Simulation summary

Within HSE06-D3(BJ)//r2SCAN+rVV10, the reaction Al* + 3 F* + 3 C2H6(g) → Al vacancy + Al(C2H5)3(g) + 3 HF(g) at a top Al atom (originally bonded to 3 O and 3 F) on fluorinated α-Al2O3(0001), with 15.3 F per nm² (1.37 nm² cell) (remark: r2SCAN+rVV10 missed its lab check on which materials etch) is found to have an energy change of the overall reaction per etched atom of 10.47 eV.

An O atom (bonded to 1 W at 1.74 Å and 1 Ga at 2.01 Å with an angle of 140°; bonded to the added W; 6.1 Å into the amorphous InGaZnO4 from the interface) at W on Ga's site with added H (charge +4; 5.9 Å into the amorphous InGaZnO4 from the interface) in a stack of amorphous SiO2 on amorphous InGaZnO4 (model 2) was studied in HSE06 (remark: one small model of the interface; includes a wider rearrangement of the stack), where its q_O (IAO, ground state) equals -0.61 e.

Within transition-state theory on optB88-vdW//r2SCAN+rVV10, the reaction MeSH → SMe* + H* (by S-H scission, opening one of the surface's Si-O bonds; MeSH = methanethiol) on amorphous SiO2 with 4.1 OH/nm² (1.45 nm² cell, gas at 10 Pa) (remark: r2SCAN+rVV10 missed its lab check on sticking probabilities; a lower path may exist; one patch of a glass that a learned potential made; the product can fall back, so it assumes a further step that takes 1 s; the slab has a lower form; with estimated vibrations) is found to have a log10(net TOF / s⁻¹) at 150 °C, without competing reactions of -14.2, a log10(net TOF / s⁻¹) at 250 °C, without competing reactions of -14.0, a log10(net TOF / s⁻¹) at 350 °C, without competing reactions of -13.8 and a log10(net TOF / s⁻¹) at 450 °C, without competing reactions of -13.7.

Within rev-vdW-DF2, an ordered monolayer of the phosphonic acid C12H27O3P (R-PO(OH)2 → RPO3* + H2, R = dodecyl) on bare Ta(110) (4.35 molecules per nm², 1 per cell) is found to have a no. of gauche bonds in tails of 0 per cell, a ⟨N_bonds⟩ (molecule–surface) of 3 per molecule and a mean bond length between adsorbate O and surface Ta of 2.07 Å.

the reaction 3 TiSi(s) + Si3H8(g) → 3 TiSi2(s) + 4 H2(g) was studied in r2SCAN+rVV10//rev-vdW-DF2 (remark: not checked against measurements), where its electronic energy change of the reaction, ΔE equals -0.80 eV, its free energy of reaction, ΔG_r, at 200 °C and a partial pressure of 1 bar for each gas equals -2.30 eV, its free energy of reaction, ΔG_r, at 300 °C and a partial pressure of 1 bar for each gas equals -2.58 eV and its free energy of reaction, ΔG_r, at 400 °C and a partial pressure of 1 bar for each gas equals -2.86 eV.

The ligand transfer O* + SF4 → O-SF3* + F*, which hands F to a top In atom (originally bonded to 5 O) on bare bixbyite In2O3(111) (1.78 nm² cell) was studied in RPBE//r2SCAN+rVV10 (remark: not checked against measurements), where its energy of adsorption before the reaction step (negative if bound) equals 0.05 eV.

Within optB88-vdW//rev-vdW-DF2, γ-VH2 (space group Fm-3m) (remark: not checked against measurements) is found to have a Gibbs formation energy at 200 °C under 1 bar H2, from solid V, harmonic phonons of 0.051 eV/atom, a Gibbs formation energy at 300 °C under 1 bar H2, from solid V, harmonic phonons of 0.101 eV/atom and a Gibbs formation energy at 400 °C under 1 bar H2, from solid V, harmonic phonons of 0.152 eV/atom.

Within r2SCAN, a substitutional Cd impurity in aluminum (Al) (remark: the same calculation in PBEsol missed its lab check) is found to have a one third of the trace of the isotropic elastic dipole tensor, Tr(P)/3 (positive if the defect expands the lattice) of 4.0 eV.

Within ωB97M-V/SMD//B3LYP-D4 with no outer waters, [B(H3SiO4)(OH)3]− in water (tetrahedral, singlet, ligand bound by 1 O, protonated at O ×3; ligand, in any protonation state: silicate) is found to have a net atomic charge of boron from intrinsic atomic orbitals of 0.88 e, an IAO charge on the H3SiO4 ligand of -0.55 e, a mean IAO fragment charge per hydroxido ligand of -0.44 e and a max q_IAO(H) of 0.419 e.

An In atom (neighbours O at 2.04, 2.11, 2.12, 2.15 and 2.26 Å; nearest metal Ga at 2.93 Å; 4.78 Å from the defect) at an O vacancy (charge +1; the missing O was bonded to 2 In and 1 Zn; nearest metals In at 2.1 Å, In at 2.3 Å, Zn at 2.3 Å, In at 3.0 Å and In at 3.2 Å) in amorphous In-Ga-Zn oxide (In:Ga:Zn = 2:1:3) was studied in r2SCAN (remark: a learned potential made the glass; this form is never the stable one in HSE06), where its integrated s spin density within the atom's PAW sphere equals 0.004 electrons, its α minus β p-electron population in the atom's PAW sphere equals 0.003 electrons and its d contribution to the atomic spin moment inside the PAW sphere equals 0.001 electrons.

the aqueous species Ga(C3H4N2)2(H2O)4³⁺ (octahedral, singlet, ligand bound by 2 ring N, protonated at ring N ×2; ligand, in any protonation state: imidazole) was studied in ωB97M-V/SMD//B3LYP-D4 with no outer waters, where its Wiberg bond index between Ga and the ring N of the ligand equals 0.50, its lowest Ga–O(H2O) WBI equals 0.36 and its largest Ga–O(water) Wiberg bond index equals 0.38.

Br2 adsorbate on Si(111) with a complete Si–H termination layer (coverage 0.87 per nm², intact) was studied in RPBE-D3//r2SCAN+rVV10 (remark: not checked against measurements; at best metastable, as a reacted form is lower in r2SCAN+rVV10), where its adsorption energy (negative if bound) equals -0.29 eV.

N on O's site in amorphous In-Ga-Zn oxide (In:Ga:Zn = 1:4:1) (at an O site originally bonded to Ga at 1.88 Å, Ga at 1.89 Å, Ga at 2.00 Å) was studied in r2SCAN (remark: a learned potential made the glass; not checked against measurements, and a related check on crystals missed; a single hole may be bound too weakly; one site in one model; may include the glass's own relaxation; includes a lasting rearrangement of the glass), where its donor level (+/0) below E_c equals 1.30 eV and its donor level (+/0) above E_v equals 0.59 eV.

Within r2SCAN, the P6₃mc phase of GaN with 2.08% of its nitrogen atoms replaced by sulfur (9.2×10²⁰ cm⁻³) (periodic array of neutral dopants, at the undoped r2SCAN lattice) (remark: not checked against measurements) is found to have a direction-averaged linear strain of the lattice at zero stress of 0.537 %, a lattice strain Δc/c₀ at zero stress of 0.637 %, a strain ⊥ c expected on cell optimisation of 0.487 %, a doping-induced linear strain coefficient β (ε = βN) of 5.87 Å3 and a computed lattice-strain component of ΔE_g upon doping of -0.113 eV.

Within HISS, a regular Si-Si bond with added F near the interface of SiO2 on Si(001) (0.2 Å into the amorphous SiO2 from interface 2) (remark: one site in one model; not checked against measurements) is found to have a passivation energy relative to F2 molecules (negative if exothermic) with the Fermi level at Si midgap of -3.02 eV and an energy change on passivation by HF, giving off 1/2 H2, with the Fermi level at the centre of the silicon band gap (negative if energy is released) of 0.02 eV.

Within r2SCAN, the fcc Ir(111) / D023 Al3Zr(114) junction (listed from the bottom up, matched at 28:3 surface cells, strained by up to 1.4%, each crystal's close-packed rows turned from the last one's by 13°) (remark: this method missed its lab check; an idealized interface) is found to have a work of adhesion between the lower Ir and the upper Al3Zr of 4.17 J m⁻².